Simulation summary

NH₄In(HPO₃)₂ in #186 / r2SCAN and r2SCAN+rVV10 / largest electronic linear electro-optic coefficient r^el: 0.16 pm/V
Ag₄RhF₇ in #216 / r²SCAN / largest electronic linear electro-optic coefficient r^el: 0.98 pm/V / optical refractive index: 1.864
Sr2GaSbS5 in Cmc21 / r²SCAN / largest electronic linear electro-optic coefficient r^el: 1.14 pm/V
α-HC(NH₂)₂SnI₃ in #38 / r²SCAN / largest electronic linear electro-optic coefficient r^el: 7.73 pm/V
Pb₇Cl₂F₁₂ in #174 / r²SCAN / largest electronic linear electro-optic coefficient r^el: 0.11 pm/V
Ba₂InSbS₅ in #36 / r2SCAN and r2SCAN+rVV10 / largest electronic linear electro-optic coefficient r^el: 0.81 pm/V
BaLaScO₄ in #107 / r²SCAN / largest electronic linear electro-optic coefficient r^el: 0.64 pm/V